Calculated properties

PBEsol run on CuNiSiSr [P-6m2] (remark: without LO-TO splitting) finished: top zone-centre optical mode = 357 1/cm
PET-OMat-S (machine-learned potential) run on TiVAl2 [I4/mmm], neutral Ti-on-V antisite, 36-atom cell, from the pure elements finished: formation enthalpy = -0.31 eV
SG4 run on Hg2Se3Zn [P3m1] finished: computed highest occupied to lowest unoccupied eigenvalue gap = 0.000 eV
PBEsol+DMFT run on Co2FeGa4 [I4/mmm] finished: long-time d-shell moment in the paramagnet (maximum over sites) = 0.379 μB, maximum instantaneous local moment of a d shell = 1.774 μB
HSE06 run on Hf6MnN2V [Amm2] finished: volume = 17.0 Å^3/atom
r2SCAN run on Co2FeNi4Pt [Pmmm], neutral Co vacancy, 32-atom supercell, referenced to the pure elements finished: formation enthalpy = 1.50 eV
MACE-MPA-0 (machine-learned potential) run on CoFe2Pt9 [P4/mmm], neutral Co vacancy, 48-atom supercell, referenced to the pure elements (remark: not the ground state) finished: formation enthalpy = 0.70 eV
HSE06 run on Ni3Si [Pm-3m], Mg substituting for Ni, 1 in 24 finished: electronic density of states near the Fermi level (within about 0.4 eV) = 0.237 states/eV per atom
PBEsol run on Br2Pb3S2, (001) thin film, thickness: approx. 8 Å, indexing: ordered cell finished: ionisation energy = 5.45 eV
HSE06 run on MoTa3(100) surface [C2/m], 13.8 Å thick layer (remark: doubtful: it includes the strain energy of another functional's geometry) finished: specific surface energy = 2.84 J/m2
r2SCAN run on HgP2(11-20) surface [P6_3/mmc], 9.9 Å thick layer finished: WF = 5.07 eV
PBEsol run on C3Hf2Zr2 [P-1] (remark: doubtful: it relaxed to a cell whose proportions differ from the given one's by over 8%) finished: volume = 14.3 Å^3/atom
HSE06 run on lanthanum monogermanide [Pnma] finished: electronic density of states near the Fermi level (within about 0.4 eV) = 0.603 states/eV per atom
rVV10 run on Ge2SbSe3 [P-1], neutral Ge vacancy (3-fold site), 36-atom cell finished: electronic density of states near the Fermi level (within about 0.4 eV) = 0.361 states/eV per atom
HSE06 run on LaFe2PN [Cmcm] finished: electronic density of states near the Fermi level (within about 0.2 eV) = 0.403 states/eV per atom
r2SCAN run on AsLa2Te(10-10) surface [R-3m], 11.4 Å thick layer finished: WF = 3.29 eV
PBEsol run on Nb3V [Fm-3m] finished: lowest q = 0 optical phonon frequency ν_opt (minus sign if imaginary) = 177.2 1/cm
HISS+SOC run on Cu2P, (111) thin film, thickness ~12 Å, Ir replacing the outermost Cu atoms finished: computed energy gap = 0.00 eV
r2SCAN run on Cd2SeTe3Zn2 [P3m1], substitutional I impurity at the Te site (site 2 of 3), substitution level 1/12 finished: substitution energy = 0.82 eV
r2SCAN run on 6R-tantalum(IV) selenide, substitutional Au impurity at the Ta site (site 1 of 2), substitution level 1/8 (remark: doubtful: it includes the strain energy of another functional's geometry) finished: substitution energy = 3.40 eV
HSE06 run on RuTi2W [P4/mmm], substitutional Pd impurity at the Ru site, Pd doping level: 25% finished: electronic density of states near the Fermi level (within about 0.4 eV) = 0.590 states/eV per atom
PET-MAD-S 1.6 (machine-learned potential) run on Al2BaMg5 [Immm] finished: G_Hill = 22.68 GPa, modulus of elasticity (Hill average) = 55.89 GPa, Poisson's ratio (Voigt–Reuss–Hill average) = 0.232
HSE06 run on CaMg14Zr [P4/mmm], neutral Ca antisite on the Mg site (site 4 of 5), 32-atom supercell, referenced to the pure elements (remark: doubtful: it includes the strain energy of another functional's geometry) finished: formation enthalpy = 0.41 eV
HSE06 run on NbTi5 [P2/m] finished: computed energy gap = 0.00 eV
r2SCAN run on Mo3V8 [C2/m] finished: formation enthalpy = -0.09 eV/atom
r²SCAN+D3(BJ)-ATM run on HfNbRh6 [P4/mmm] finished: electronic density of states near the Fermi level (within about 0.4 eV) = 0.683 states/eV per atom
HSE06+D3(BJ) run on BiSbSeTe2 [R-3m] finished: electron band mass = 0.10 m₀
BEEF-vdW run on InAl5P3Sb3 [P3m1], neutral P-on-Al antisite (site 4 of 5), 48-atom cell, from the pure elements (remark: doubtful) finished: formation enthalpy = 1.89 eV
PBEsol run on gadolinium orthovanadate [I4_1/amd], substitutional P impurity at the O site, substitution level 1/24 finished: a = 7.267 Å, c-axis lattice parameter = 6.334 Å, average distance from the dopant site to its nearest neighbor = 2.123 Å, ΔV/V (per-atom volumes) = 2.882 %
HSE06 run on Ba2IKO6 [R-3], neutral O vacancy, supercell of 30 atoms finished: computed largest E_g near the Fermi energy = 3.524 eV, computed highest occupied to lowest unoccupied eigenvalue gap = 3.524 eV
AM05 run on Cu2O8Sr5 [I4/mmm], substitutional Ca impurity at the Sr site (site 2 of 2), substitution level 1/15 finished: computed largest E_g near the Fermi energy = 0.431 eV, computed highest occupied to lowest unoccupied eigenvalue gap = 0.431 eV
r2SCAN run on NiSeS [P213], (001) surface, 11.3 Å film finished: WF = 4.95 eV